First-principles data

Cu8SnGe (P422) by PBEsol+SOC → density of states N(E) averaged over approximately EF ± 0.2 eV 0.276 states/eV per atom
ScPd6Sb (P4/mmm) by LAK → density of states N(E) averaged over approximately EF ± 0.2 eV 0.354 states/eV per atom
Hf3NbZn8 (P3m1) by r2SCAN → volume 15.8 Å³/atom
Mn2C (P6_3/mmc) by vdW-DF-C09 → density of states N(E) averaged over approximately EF ± 0.2 eV 0.483 states/eV per atom
SrNiSn2Ge (I4mm) by r2SCAN → volume 22.6 Å³/atom
Cs3RbSe2 (P-4m2) by r2SCAN+rVV10 → calculated Eg 1.98 eV
strontium tin oxide (P4/mbm) by r2SCAN → D_calc 6.329 g/cm³, mean nearest-neighbour (NN) spacing 2.166 Å, lattice constant a 5.689 Å, lattice parameter c 4.123 Å, average distance from the Sr site to its 8 nearest neighbors 2.732 Å; vs lab value: SrSnO3 (orthorhombic, Pnma): density 6.56 g/cm³ (powder, X-ray density)
LaMnIn5 (P4/mmm), +1% biaxial strain in (100), no Poisson relaxation by WC → calculated Eg 0.00 eV